DFT results

| Crystal | Symmetry | System | Theory | Remark | ΔE_form at ε_vol = -1.5% (hydrostatic), q = +2, E_F at VBM [meV] | ΔE_form at ε_vol = +1.5% (hydrostatic), q = +2, E_F at VBM [meV] | ΔE_form (-2% biaxial strain, (001) plane, q = +2, E_F at VBM) [meV] | ΔE_form (+2% biaxial strain, (001) plane, q = +2, E_F at VBM) [meV] | E_form(ε = -1%) − E_form(ε = 0), uniaxial σ ∥ [100], q = +2, E_F = E_V, lowest-energy orientation [meV] | E_form(ε = +1%) − E_form(ε = 0), uniaxial σ ∥ [100], q = +2, E_F = E_V, lowest-energy orientation [meV] |
|---|---|---|---|---|---|---|---|---|---|---|
| wurtzite AlN | P63mc | N on Al's site, in its lowest form at each charge | HSE06 | not checked against measurements | -212 | 202 | -788 | 722 | -146 | 137 |